First-principles data

Compound & Symmetry & System & Theory & Result \\
\hline
GeNb₃O₆ & P6₃22, no. 182 & - & r2SCAN meta-GGA & density 5.636 g/cm³; mean distance to the nearest neighbour 2.120 Å; lattice constant a 5.085 Å; lattice constant c 11.77 Å; mean distance from the Ge site to its 6 nearest neighbours 2.353 Å \\
AgAlLiScSe₄ & Aem2, no. 39 & - & PET-MAD-S 1.6 (machine-learned potential) & formation energy -1.14 eV/atom \\
Ni2Cu2Al3 & I4mm & -2.4% biaxial strain in the (001) plane & PET-MAD-S 1.6 (machine-learned potential) & energy relative to the unstrained cell 5.991 meV/atom; mean in-plane stress, positive in tension -3.210 GPa \\
titanium palladium germanide (TiPdGe) & P6̄2m, no. 189 & +0.8% [0001] uniaxial strain & r2SCAN meta-GGA & calculated band gap 0.00 eV \\
Re₃Co intermetallic & P6₃/mmc, no. 194 & - & r2SCAN meta-GGA & density 18.98 g/cm³; mean distance to the nearest neighbour 2.659 Å; lattice constant a 5.375 Å; lattice constant c 4.319 Å; mean distance from the Re site to its 12 nearest neighbours 2.673 Å \\
Hf₃Al₅ intermetallic & Pmmm, no. 47 & - & SevenNet-l3i5 (machine-learned potential) & lowest optical phonon at the zone centre (negative if imaginary) 81.76 cm⁻¹ \\
W₅Mn₃ intermetallic & I4/mmm, no. 139 & - & MACE-MPA-0 (machine-learned potential) & elastic constant C44 106.7 GPa; Poisson's ratio (Hill average) 0.332; longitudinal speed of sound in a polycrystal 4.723 km/s; transverse speed of sound in a polycrystal 2.367 km/s; elastic Debye temperature 326.1 K \\
Br₅Pb₄Sb & C2/m, no. 12 & - & DD-RSH-CAM+SOC & calculated smallest direct gap 0.963 eV \\
Nb2Cr3Mo4 & P-3m1 & - & MACE-MPA-0 (machine-learned potential) & volume 15.0 Å³/atom \\
Nb₆MnAl intermetallic & Pm3̄, no. 200 & - & GGA-PBEsol & density of states within about 0.2 eV of the Fermi level 0.683 states/eV per atom; shear modulus (Hill average) 79.92 GPa; Young's modulus (Hill average) 210.4 GPa; elastic constant C11 363.3 GPa; elastic constant C12 104.8 GPa; elastic constant C44 57.32 GPa \\
Ba₂S₂Te₂Zr & I4/mmm, no. 139 & +3% [001] uniaxial strain & PBE0-1/3 & calculated smallest direct gap 1.741 eV \\
lanthanum iron aluminum oxide (La₂FeAlO₆) & C2/m, no. 12 & - & GGA-PBEsol & formation energy -2.94 eV/atom \\